First-principles data

1. Cr5Te4Se4 (space group C2/m), I_Te, 1 out of 8: mBEEF electronic DOS in a window of about ±0.4 eV centered on the Fermi energy 0.228 states/eV per atom, spin polarization near the Fermi level 66.12 %, total spin magnetic moment of the cell 29.27 Bohr magnetons, maximum site-projected spin moment 3.272 Bohr magnetons
2. phi-AgIn2 (space group I4/mcm), Lu substituting for In, 1 in 16: HSE06 electronic DOS in a window of about ±0.4 eV centered on the Fermi energy 0.338 states/eV per atom
3. Mo3TaSe7Te (space group P3m1), neutral Se_Mo (site 2 of 3), cell size N_atoms = 36: r²SCAN+rVV10 electronic DOS in a window of about ±0.4 eV centered on the Fermi energy 0.308 states/eV per atom
4. Zn3AgRh2 (space group P4/mmm): HSE06 electronic DOS in a window of about ±0.4 eV centered on the Fermi energy 0.204 states/eV per atom